First-principles data

| crystal | symmetry | system | method | remark | result |
|---|---|---|---|---|---|
| tetragonal rutile tin(IV) oxide | - | nitrogen substitutional on oxygen, q = +2, S = 1/2, approximately C1 symmetry | r2SCAN on HSE06 geometries | this charge is never the stable one | N↑ − N↓ summed over all N atoms 0.78 electrons; N↑ − N↓ summed over all O atoms 0.21 electrons; N↑ − N↓ summed over all Sn atoms 0.01 electrons |
| beta-trisilicon tetranitride | P63/m, no. 176 | yttrium substitutional on silicon, spin-1/2 center with charge -2, near-Cs symmetry | DFT-HSE06 | this charge is never the stable one | N↑ − N↓ summed over all N atoms 0.32 electrons; N↑ − N↓ summed over all Si atoms 0.45 electrons; N↑ − N↓ summed over all Y atoms 0.24 electrons |
| Si2N2O | Cmc21 | vacancy of O next to a vacancy of Si, charge 0, spin 1, about C1 symmetry | r2SCAN on HSE06 geometries | the ground state is unsure | N↑ − N↓ summed over all N atoms 1.93 electrons; N↑ − N↓ summed over all O atoms 0.02 electrons; N↑ − N↓ summed over all Si atoms 0.05 electrons |
| Si (elemental silicon) | - | interstitial nitrogen atom, spin-1/2 center with charge 0, near-Cs symmetry | DD-PBE0 on HSE06 geometries | - | N↑ − N↓ summed over all N atoms 0.02 electrons; N↑ − N↓ summed over all Si atoms 0.98 electrons |